First-principles data

Formula, Space group, System, Method, Theoretical density [g cm⁻³], ⟨d_NN⟩ [Å], Shortest In–neighbor distance in the first coordination shell [Å], Maximum first-shell bond length around indium [Å], out-of-plane strain ε_⊥ for the (001) orientation [%]
IrIn6Si2O8, "Fm-3m, #225", -3.6% biaxial strain in the (001) plane, DFT (PBE), 6.968, 1.976, 2.348, 2.559, 4.674